Within r2SCAN+rVV10, trigonal CaMgBiI (P3m1) is found to have a formation energy of -1.04 eV/atom. triclinic Lu8O11 (P1) was studied in DFT-r2SCAN, where its formation energy equals -3.69 eV/atom. Within r2SCAN+rVV10, Na3C26(BH4)2 (P3) is found to have a formation energy of -0.12 eV/atom. Within DFT-r2SCAN, Co18Ni14IrCu11 (R3m) is found to have a formation energy of 0.01 eV/atom. Within DFT-PBEsol, tetragonal Sc5Ir4Sn (P4/m) is found to have a formation energy of -0.89 eV/atom. Within r2SCAN+rVV10, cubic C (Fd-3m) is found to have a formation energy of 0.07 eV/atom. Experiment gives C (Fd-3m) a formation enthalpy of 1.895 kJ/mol, or 0.01964 eV/atom (diamond, 298 K). orthorhombic SrCaTiO4 (Pbcm) was studied in DFT-r2SCAN, where its formation energy equals -3.36 eV/atom. CuCrMo2O8 (P-1) was studied in r2SCAN+U, where its formation energy equals -1.82 eV/atom. tetragonal La8Sc3Al4HfO24 (P4/m) was studied in DFT-r2SCAN, where its formation energy equals -3.65 eV/atom. cubic Pd3PbH (Pm-3m) was studied in DFT-r2SCAN, where its formation energy equals -0.23 eV/atom. Within B3LYP, monoclinic Sn12Ge11TeO48 (P2/m) is found to have a formation energy of -1.55 eV/atom. tetragonal Ta7C6 (I4/mmm) was studied in DFT-r2SCAN, where its formation energy equals -0.64 eV/atom. tetragonal BaFeSb2 (I4/mmm) was studied in DFT-r2SCAN, where its formation energy equals -0.59 eV/atom. monoclinic Sn4Se3S (Pm) was studied in r2SCAN+rVV10, where its formation energy equals -0.49 eV/atom. Within DFT-r2SCAN, triclinic Ag3HgRu4O12 (P1) is found to have a formation energy of -0.78 eV/atom. Within DFT-r2SCAN, Ta8SeS (C2/m) is found to have a formation energy of -0.31 eV/atom. Within BEEF-vdW, Fe3Pt (Pm-3n) is found to have a formation energy of -0.12 eV/atom. Within DFT-HSE06, melilite-type Ba2MgGe2O7 is found to have a formation energy of -2.47 eV/atom. cubic Ti2NiCu3Al2 (Pn-3m) was studied in DFT-r2SCAN, where its formation energy equals -0.42 eV/atom. rhombohedral NaMg2Ti2Nb6N11 (R-3m) was studied in DFT-r2SCAN, where its formation energy equals -1.36 eV/atom. Be2AlSbTe2 (P63mc) was studied in r2SCAN+rVV10, where its formation energy equals -0.34 eV/atom. Within DFT-HSE06, cubic Zn(NO3)2 (Pa-3) is found to have a formation energy of -0.52 eV/atom. When Zn(NO3)2 (Pa-3) is measured, the formation enthalpy is -483.7 kJ/mol (298 K). Within DFT-r2SCAN, hexagonal MnAs (P63/mmc) is found to have a formation energy of -0.42 eV/atom. Measurements on MnAs (hexagonal, P63/mmc) find a formation enthalpy of -57 kJ/mol (298 K). Within DFT-r2SCAN, ZrTaSi2PS (P21/m) is found to have a formation energy of -0.76 eV/atom. rhombohedral YBi3O6 (R-3) was studied in DFT-r2SCAN, where its formation energy equals -1.86 eV/atom. monoclinic WSi2O6 (C2/c) was studied in r2SCAN+U, where its formation energy equals -2.67 eV/atom. Within r2SCAN+rVV10, rhombohedral Ca2HgPb2SnAs2Se2 (R-3m) is found to have a formation energy of -0.84 eV/atom. Within DFT-r2SCAN, monoclinic K5Mo2O8(OH)·H2O (P21/m) is found to have a formation energy of -1.96 eV/atom. hexagonal Pd3Pt3Pb2Si (P-62m) was studied in DFT-r2SCAN, where its formation energy equals -0.39 eV/atom. rhombohedral CsNi2SiAsO7 (R-3) was studied in r2SCAN+U+rVV10, where its formation energy equals -1.78 eV/atom. orthorhombic CuPdSi2O6 (Pmna) was studied in r2SCAN+U+rVV10, where its formation energy equals -2.03 eV/atom. Within HSE06+D3, monoclinic Pt2BP7F24 (Pm) is found to have a formation energy of -2.42 eV/atom.